DFT results

| Crystal | Space group | Case | Functional | Remark | Result | expt. |
|---|---|---|---|---|---|---|
| Mg2Rh3P3 | Immm | (001) surface | the study of adsorption in BEEF-vdW (on RPBE's structures) | - | standard deviation σ_BEEF of the binding energy of adsorbed CO 0.16 eV | - |
| HfMoNi6 | P-6m2 | - | r2SCAN | - | magnetization M 0.00 μ_B/atom | - |
| UAl3 | Pm-3m | - | r2SCAN | - | B_0 88 GPa | - |
| SrIn2O4 | Pnma | - | DD-r²SCANH with spin-orbit coupling | - | calculated band gap E_g 4.49 eV | band gap = 3.6 eV (tunnel structure) |
| (101)-oriented Sc2Pt3Si5 surface | Ibam | - | r2SCAN | on (101), C next to Pt and Sc, H to Pt | adsorption energy ΔE_ads of CH4 dissociated into neighboring fragments, calculated with r2SCAN 0.64 eV | - |
| Zr5Rh2In4 | Pbam | - | r2SCAN | - | B_0 119 GPa | - |
| ordered Ta0.5Nb0.5C | R-3m | single copper impurity atom | r2SCAN | - | Cu solution enthalpy 2.67 eV; enthalpy of dissolution per Cu atom at saturation 2.67 eV; Cu impurity relaxation volume Ω_rel 8.2 Å3; ΔH_sol(saturation) − ΔH_sol(elemental reference) 0.00 eV | - |
| Ca2Cu4GaSi3 | P4mm | - | r2SCAN | - | formation enthalpy -0.40 eV atom⁻¹ | - |
| Mo3Al8 | C2/m | - | r2SCAN | - | G 116 GPa; elastic modulus (E) 277 GPa | - |
| KSmSe2 | R-3m | - | DD-r²SCANH | 4f levels left out | calculated band gap E_g 3.26 eV | - |
| Sc2Fe3Ga4 | Cmc21 | - | r2SCAN | - | mean atomic volume 15.5 Å³/atom | - |
| AuSbN2 | I-42d | - | HSE06 | - | calculated band gap E_g 0.00 eV | - |
| YRu4Sn6 | I-42m | neutral vacant Y site, yttrium chemical potential at its upper limit | r2SCAN | - | defect formation enthalpy ΔH_f 4.24 eV | - |
| Zr6CoGa2 | P-62m | compare: mixture | LDA against the same mixture relaxed again | - | LDA energy relative to the mixture of competing phases -38 meV atom⁻¹ | - |
| Ni2N | P4/mmm | interstitial C | r2SCAN | - | C–host binding energy for a single guest atom -2.07 eV; volume change on inserting one C atom 6.0 Å3; Δμ_tot of the cell upon incorporation of a single C atom 0.00 Bohr magnetons | - |
| (110)-oriented B2 TiOs surface | - | - | the study of adsorption in the RPA (on RPBE's orbitals and structures) | - | RPA site-preference energy of CO (top minus best other site) -0.55 eV | - |